formula & space group & method & remark & mixing enthalpy with respect to Fm-3m LiF and Fm-3m LiCl [meV per atom] \\
\hline
Li4Cl3F & Pm-3m & DFT (LDA) & doubtful: the cell and its end members may not have kept one structure & 118.3 \\